Crystal  System  Theory  Result
the first transition state in the aqueous cleavage of the Ge-O bond of Ge(OH)3-OGe(OH)3 (a cluster model of GeO2) by water  4 further explicit waters, in pure water, associative path; at this point: Ge-O forms  B3LYP-D4/C-PCM  length of the Ge–O bond to the leaving group 1.774 angstrom; magnitude of the imaginary wavenumber 59 cm-1; internuclear distance of the nascent Ge–O bond 2.529 angstrom; bond angle between the attacking and departing groups 82 degrees
fourth intermediate in the aqueous cleavage of the Ge-O bond of GeF3-OSi(OH)3 (a cluster model of a silicate of Ge) by OH⁻  3 further explicit waters, etchant at 1 mol/L, associative path; at this point: adduct  B3LYP-D4/C-PCM  length of the Ge–O bond to the leaving group 1.871 angstrom
first transition state in the aqueous cleavage of the Ge-O bond of GeF3-OSi(OH)3 (a cluster model of a silicate of Ge) by water  3 further explicit waters, in pure water, associative path; at this point: Ge-O forms  B3LYP-D4/C-PCM  length of the Ge–O bond to the leaving group 1.711 angstrom; magnitude of the imaginary wavenumber 58 cm-1; internuclear distance of the nascent Ge–O bond 3.352 angstrom; bond angle between the attacking and departing groups 77 degrees
first transition state in the aqueous cleavage of the Ge-O bond of Ge(OH)F2-OSiH3 (a cluster model of SiGe's oxide) by HCl  3 further explicit waters, etchant at 1 mol/L, its parts already together, associative path; at this point: Ge-Cl forms  B3LYP-D4/C-PCM  length of the Ge–O bond to the leaving group 1.750 angstrom; magnitude of the imaginary wavenumber 30 cm-1; internuclear distance of the nascent Ge–Cl bond 3.522 angstrom; bond angle between the attacking and departing groups 81 degrees
the second transition state in the aqueous cleavage of the Ge-O bond of GeF3-OSi(OH)3 (a cluster model of a silicate of Ge) by OH⁻  3 further explicit waters, etchant at 1 mol/L, associative path; at this point: 2 H transfers  B3LYP-D4/C-PCM  length of the Ge–O bond to the leaving group 1.762 angstrom; magnitude of the imaginary wavenumber 793 cm-1
the second transition state in the aqueous cleavage of the Ge-O bond of GeH(GeH3)2-OH (a cluster model of germanium) by OH⁻  3 further explicit waters, etchant at 1 mol/L, associative path; at this point: Ge-O breaks and H transfer  B3LYP-D4/C-PCM  length of the Ge–O bond to the leaving group 2.731 angstrom; magnitude of the imaginary wavenumber 852 cm-1
first intermediate in the aqueous cleavage of the Ge-O bond of GeF3-OSi(OH)3 (a cluster model of a silicate of Ge) by H3PO4  3 further explicit waters, etchant at 1 mol/L, associative path; at this point: adduct  B3LYP-D4/C-PCM  length of the Ge–O bond to the leaving group 1.742 angstrom
product complex of the gas-phase ligand exchange Rh(C2H4)2(acac) + GeH4 → RhH(C2H4)2 + GeH3OC(CH3)(CHC(CH3)(O))  singlet; acac: acetylacetonate  ωB97X-D3(BJ)  Ge–O distance (bond formed in the reaction) 1.84 angstrom; Mayer bond order of the new Ge–O bond made by the reaction 0.92
the second intermediate in the aqueous cleavage of the Ge-O bond of Ge(OH)3-OH by water  3 further explicit waters, in pure water, associative path; at this point: adduct  B3LYP-D4/C-PCM  length of the Ge–O bond to the leaving group 1.835 angstrom
fourth transition state in the aqueous cleavage of the Ge-O bond of Ge(OH)3-OGe(OH)3 (a cluster model of GeO2) by acid hydrolysis with H3O⁺  4 further explicit waters, etchant at 1 mol/L, associative path; at this point: Ge-O breaks  B3LYP-D4/C-PCM  length of the Ge–O bond to the leaving group 2.434 angstrom; magnitude of the imaginary wavenumber 69 cm-1